Compound  Case  Functional  Remark  Result
(0001) surface of β-Si₃N₄ bearing 6.0 Si-H and 6.0 NH per nm²  one impact of a neutral 25 eV Ar atom, perpendicular incidence, target point 0.1 Å from the highest Si, line 0.90 Å from H lying 1.0 Å above the top and 0.10 Å from Si lying 0.1 Å below the top, substrate at 0 K  r2SCAN molecular dynamics  one trajectory, not a mean  greatest depth of the Ar (below the host's highest atom, negative above it) -0.99 Å; closest approach of the projectile to any H atom 1.87 Å; closest approach of the projectile to any N atom 2.07 Å; closest approach of the projectile to any Si atom 1.54 Å; greatest recoil energy of any of the slab's Si atoms 7.58 eV; greatest recoil energy of any of the slab's N atoms 4.28 eV
clean TiN(100) surface  one impact of a neutral 35 eV Ar atom, polar angle 0°, aim offset 0.1 Å from the middle of the largest open gap between the top atoms, incoming line 1.40 Å from N (top) and 1.58 Å from N (top), 0 K substrate  r2SCAN molecular dynamics  one trajectory, not a mean  greatest depth of the Ar (below the host's highest atom, negative above it) 0.24 Å; closest approach of the projectile to any N atom 1.84 Å; closest approach of the projectile to any Ti atom 1.73 Å; greatest recoil energy of any of the slab's Ti atoms 5.98 eV; greatest recoil energy of any of the slab's N atoms 3.74 eV